Computed values

We ran PBEsol on Sr3Al2In4 [C2/m, #12] and found that its density of states within about 0.2 eV of the Fermi energy is 0.405 states/eV per atom.